{"compound": "scheelite-type BaMoO4", "space_group": "I41/a", "system": "strontium atom occupying a barium lattice site (SrBa), 12.5% Sr", "method": "DD-RSH-CAM", "calculated largest energy gap near the Fermi level [eV]": 7.586, "calculated E_LUMO − E_HOMO [eV]": 7.586, "measured": "undoped BaMoO4 (scheelite, I41/a): optical gap 4.47 eV (powder, ball-milled 30 min at 850 rpm, crystallite size 27 nm, UV-Vis absorption)"}
{"compound": "CoAl6Si2", "space_group": "P31m", "system": "neutral aluminum vacancy (VAl) (12-fold site), 27-atom cell", "method": "vdW-DF2", "DOS near E_F (about ±0.4 eV) [states/eV per atom]": 0.331}
{"compound": "V5W2Cr", "space_group": "I4/mmm", "system": "copper atom occupying a chromium lattice site (Cu_{Cr}), 1 in 4", "method": "DFT-PBEsol", "substitutional energy [eV]": 0.58}
{"compound": "HfCrCo", "space_group": "Amm2", "system": "iron atom occupying a cobalt lattice site (FeCo) (next to 2 Co, 4 Cr and 6 Hf), 1 in 12", "method": "DFT-PBEsol", "DOS near E_F (about ±0.4 eV) [states/eV per atom]": 1.107}
{"compound": "SrCaCuSb", "space_group": "I-4m2", "method": "HSE12s", "remark": "doubtful: it includes the strain energy of another functional's geometry", "ΔE_mix vs. Fm-3m Sr2CuSb and Fm-3m Ca2CuSb [meV per atom]": 11.85}
{"compound": "ordered LaP0.5As0.5", "space_group": "R-3m", "method": "PET-OMat-S (machine-learned potential)", "lowest optical-branch frequency at the BZ center (negative for an imaginary mode) [cm⁻¹]": 91.41}
{"compound": "Li2MnTeO6", "space_group": "R3", "system": "niobium atom occupying a tellurium lattice site (NbTe), 1 in 4", "method": "DFT-r2SCAN", "total spin magnetic moment of the cell [Bohr magnetons]": 11, "maximum spin magnetic moment on a single atom [Bohr magnetons]": 2.611}
{"compound": "Bi2SbAs5Te6", "space_group": "Pm", "method": "MACE-MPA-0 (machine-learned potential)", "G_H [GPa]": 14.27, "Hill-averaged Young's modulus [GPa]": 36.93, "highest Γ-point phonon frequency of the simulation cell [cm⁻¹]": 180.4, "ΔE_mix vs. Pm Bi3As5Te6 and Pm Sb3As5Te6 [meV per atom]": -1.079, "polycrystalline Poisson's ratio ν (Hill average)": 0.294, "polycrystalline P-wave velocity [km s⁻¹]": 2.712}
{"compound": "YCd2SbO6", "space_group": "R3", "system": "phosphorus atom occupying an antimony lattice site (PSb), 1 in 4", "method": "DFT-r2SCAN", "a [Å]": 5.539, "c lattice constant [Å]": 14.35, "average nearest-neighbor distance at the 6-coordinate dopant site [Å]": 1.762, "relative change in mean atomic volume [%]": -3.482}
{"compound": "W4Mn3Cr5Ge2Si2", "space_group": "Fmm2", "method": "DFT-HSE06", "calculated electronic band gap [eV]": 0.00}
{"compound": "Sr3HfAl2O9", "space_group": "P-3m1", "system": "neutral oxygen vacancy (VO) (next to 1 Al and 1 Hf), 45-atom cell", "method": "DFT-r2SCAN", "DOS near E_F (about ±0.4 eV) [states/eV per atom]": 0.444}
{"compound": "AgF2H(11-20)", "space_group": "R-3m", "system": "3.7 Å film", "method": "DFT-PBEsol", "calculated electronic band gap [eV]": 2.49}
{"compound": "AuAgIn4", "space_group": "P4/mmm", "system": "neutral gold vacancy (VAu), 24-atom cell, from the pure elements", "method": "DFT-r2SCAN", "formation enthalpy [eV]": 1.26}
{"compound": "Y5CS5", "space_group": "C2/m", "method": "DFT-PBEsol", "DOS near E_F (about ±0.4 eV) [states/eV per atom]": 0.193, "G_H [GPa]": 56.06, "Hill-averaged Young's modulus [GPa]": 138.3, "polycrystalline Poisson's ratio ν (Hill average)": 0.234, "polycrystalline P-wave velocity [km s⁻¹]": 6.080, "shear sound speed (polycrystalline) [km s⁻¹]": 3.583}
{"compound": "TiPt", "space_group": "Pnma", "system": "(001) surface, 10.9 Å film", "method": "DFT-r2SCAN", "work function φ [eV]": 4.03}
{"compound": "Po2Bi2S", "space_group": "R-3m", "system": "sheet, 1 layer", "method": "rev-vdW-DF2", "formation energy per atom [eV atom⁻¹]": -0.19}
{"compound": "orthorhombic CuGeO3", "system": "platinum atom occupying a copper lattice site (PtCu), 1 in 6", "method": "DFT-HSE06", "remark": "not the ground state; doubtful: it includes the strain energy of another functional's geometry", "substitutional energy [eV]": 1.32}
{"compound": "Hf5Ga", "space_group": "Cmmm", "method": "DFT-PBEsol", "Debye temperature from elastic constants [K]": 224.2}
{"compound": "Y2CrFe", "space_group": "R3m", "system": "manganese atom occupying a chromium lattice site (MnCr), 1 in 7", "method": "DFT (LDA)", "remark": "doubtful: it includes the strain energy of another functional's geometry", "substitutional energy [eV]": -0.48}
{"compound": "Ti3Ni13", "space_group": "P-6m2", "system": "iron atom occupying a nickel lattice site (FeNi) (next to 8 Ni and 4 Ti), 1 in 39", "method": "DFT-PBEsol", "substitutional energy [eV]": 0.69}
{"compound": "Nb3Ru", "space_group": "Cmcm", "method": "HSE12", "calculated electronic band gap [eV]": 0.00}
{"compound": "SrAu3Zn2", "space_group": "P6/mmm", "system": "tin atom occupying a zinc lattice site (SnZn), 1 in 12", "method": "DFT-r2SCAN", "a [Å]": 5.865, "c lattice constant [Å]": 4.117, "average nearest-neighbor distance at the 6-coordinate dopant site [Å]": 2.790, "relative change in mean atomic volume [%]": 1.579}
{"compound": "HfCuSi2", "system": "(100) film, about 7 Å thick", "method": "DFT (LDA)", "work function φ [eV]": 4.62}
{"compound": "WAl", "system": "(001) film, about 12 Å thick ({100} on the underlying cubic axes), with Pt for the outermost Al", "method": "DFT-HSE06", "calculated electronic band gap [eV]": 0.00}